First-principles data

A surface O atom (bonded to H and Hf, and to Al of the adsorbate; level with the adsorbate-free surface's top heavy atom; one of 2 alike) beside intact adsorbed AlMeCl2 on non-crystalline HfO2 carrying 6.7 OH per nm² of surface (adsorbed at a surface density of 0.84 × 10¹⁴ per cm²) was studied in r²SCAN ΔSCF on r²SCAN+rVV10 geometries (remark: its lab check passed, but had no case like this; one small patch, and a learned potential made the glass; partly dissociated, with a bond stretched by over 18%), where its O 1s binding energy (referenced to the vacuum level of the adsorbate-free surface, calibrated to one measured line) equals 537.03 eV, its E_B(O 1s) − E_B(substrate O 1s) equals 2.68 eV, its initial-state contribution to the O 1s core-level shift relative to the substrate peak equals 1.21 eV and its screening component of the substrate-referenced oxygen 1s binding-energy shift equals 1.47 eV.
A C atom (in C4H12NO3Si; bonded to H, N, O and C) of the adsorbed product of the step O-SiH2(NEt2)* + O3 → O-SiH2(NEtCHMe-OOOH)* (earlier: SiH2(NEt2)2 binds at O-H and loses NEt2 as HNEt2) on SiO2(101) (α-cristobalite, single SiOH: 4.9 nm⁻²) (adsorbed at a surface density of 0.61 × 10¹⁴ per cm²) was studied in r²SCAN+rVV10 (remark: the product may have lower forms), where its C–H bond length equals 1.09 angstrom, its C–N bond length equals 1.42 angstrom, its C–O bond length equals 1.49 angstrom, its interatomic distance between bonded C atoms equals 1.51 angstrom and its Δz above the uppermost heavy atom of the adsorbate-free surface equals 3.0 angstrom.